{"compound": "Eu-doped m-ZrO2 (P21/c), 12.5 cat% Eu, with 3.12% compensating O vacancies", "system": "stress-free, Zr28Eu4O62 SQS supercell, one configuration", "method": "r2SCAN", "remark": "not checked against measurements", "one third of the trace of the optical dielectric tensor": 4.72}
{"compound": "reactant complex of the gas-phase ligand exchange Ti(N(CH3)2)4 + BCl3 → Ti(N(CH3)2)3Cl + BCl2N(CH3)2", "system": "calculated as a singlet", "method": "ωB97M-V//ωB97X-D3(BJ)", "remark": "not checked against measurements", "enthalpy relative to the separated reactants at 298 K [kJ/mol]": -154.3}
{"compound": "Ta4N5", "space_group": "I4/m", "system": "hydrogen interstitial, preferred site, H chemical potential from H2(g)", "method": "RPBE on rescaled r2SCAN geometries", "remark": "not checked against measurements", "solution energy without ZPE correction [eV]": 1.33, "energy of solution corrected for zero-point vibrations using r2SCAN frequencies [eV]": 1.51}
{"compound": "In-Ga-Zn oxide (amorphous, 5:1:3 metal atomic ratio)", "system": "O atom (bonded to 3 In and 1 Zn; 2.91 Å from the defect) at interstitial H (charge +1; as a hydroxyl; nearest metals Zn at 2.4 Å, Zn at 2.5 Å, Zn at 2.5 Å, In at 2.6 Å and In at 2.7 Å)", "method": "HSE06 on r2SCAN geometries", "remark": "such values missed their lab check; a learned potential made the glass; the structure isn't a minimum in HSE06; includes a lasting rearrangement of the glass", "¹⁷O quadrupolar coupling constant C_Q [MHz]": 4.40}
{"compound": "ruthenium monosilicide", "space_group": "Pm-3m", "system": "antimony diffusion by exchange with a vacancy, occupying the Si lattice site, associated with a missing Si atom", "method": "optB86b-vdW on r2SCAN geometries", "remark": "the same calculation in r2SCAN missed its lab check", "E_a for diffusion at constant c_v [eV]": 2.06}
{"compound": "Zn-doped m-ZrO2 (P21/c), 3.12 cat% Zn, with 1.56% compensating O vacancies", "system": "lattice-matched to the polar phase's (001) plane under -2% biaxial strain, own minimum-energy orientation, cation disorder from a single Zr31ZnO63 SQS", "method": "PBEsol", "remark": "not checked against measurements", "energy relative to the polar orthorhombic Pca2_1 film [meV per formula unit]": -39.7}
{"compound": "amorphous SiO2 with 4.1 OH/nm²", "system": "band of the Si-O stretch of OH bonded to Si (mixed with the bend of OH bonded to Si; the lower in wavenumber of 2 such; one mode per cell) at the reacting site after the step O-H* + Si(nPr)Cl3 → O-Si(nPr)Cl2* + HCl, 1.5 nm² surface cell", "method": "PBEsol", "remark": "not checked against measurements; one small patch, and a learned potential made the glass; the product may have lower forms; rough, from few k-points", "infrared band strength per cell, summed over the two in-plane axes [km/mol]": 350}
{"compound": "near-interface Ga dangling bond (3 × N back bonds) with NH2 added, SiO2 on polar GaN faces", "system": "depth 0.7 Å in the GaN, Ga-polar (0001) face against SiO2, interface 1", "method": "TASK", "remark": "one site in one model; shallow levels aren't counted; a lower structure may be missing; the passivant also bonds to other atoms; its depth differs with its charge", "stable charge from the valence band maximum to the conduction band minimum of GaN [e]": 0.00}
{"compound": "surface reaction NH3_ads → NH2_ads + H_ads on Ir(211) with 1.8 × 10¹⁴ cm⁻² of preadsorbed CH2CHCH2", "system": "supercell area of 1.09 nm²", "method": "RPBE//rev-vdW-DF2", "reaction barrier measured from the adsorbed reactant [eV]": 0.93, "reverse reaction barrier with respect to separately adsorbed products [eV]": 1.59, "ΔE_a,app (covered − clean), with gas-phase reference states [eV]": 0.35}
{"compound": "aqueous equilibrium [MoO(OH)3(H2O)] + HSO4⁻ + H⁺ ⇌ [MoO(SO4)(OH)(H2O)3]", "system": "ligand, in any protonation state: sulfate", "method": "ωB97M-V/SMD//B3LYP-D4 with no outer waters and a literature proton hydration energy", "remark": "not checked against measurements, and ωB97M-V/SMD's mean absolute error on binding constants is 9.3 log units", "log_10 K (25 °C)": -0.6, "standard reaction Gibbs energy at 25 °C [kJ/mol]": 3.7}
{"compound": "a-Al2O3/a-InGaZnO4 stack", "system": "O vacancy (charge +2; 4.3 Å into the amorphous Al2O3 from the interface; nearest its centre are Al at 2.0 Å, O at 2.0 Å and Al at 2.1 Å) in a stack", "method": "PBEsol on HSE06 geometries", "remark": "atoms' shifts narrowly missed their lab check; one small model of the interface; includes a wider rearrangement of the stack", "initial-state Al 2p BE with the defect minus that without it, for one atom 2.0 Å from the defect center [eV]": 0.71, "initial-state O 1s BE with the defect minus that without it, for one atom 2.0 Å from the defect center [eV]": 0.41, "initial-state contribution to the defect-induced Al 2p binding-energy shift ΔE_B of an individual atom 2.1 Å from the defect center (algebraically lower of 2 distinct shifts at that distance) [eV]": 0.56, "defect-induced initial-state Al 2p binding-energy shift for one atom 2.1 Å from the defect center (higher-valued of 2 site types at that distance) [eV]": 0.94, "initial-state O 1s BE with the defect minus that without it, for one atom 2.1 Å from the defect center [eV]": 1.46, "initial-state O 1s BE with the defect minus that without it, for one atom 2.3 Å from the defect center [eV]": 0.95}
{"compound": "one W atom coadsorbed with 0.25 monolayer of N on Cu(111)", "method": "r2SCAN+rVV10", "remark": "this method missed its lab check on metal adatoms; the adatom is metastable, as it's lower once it enters or rearranges the surface; the added element's arrangement is assumed", "adsorption energy referenced to the isolated gas-phase atom (negative if bound) [eV]": -10.287}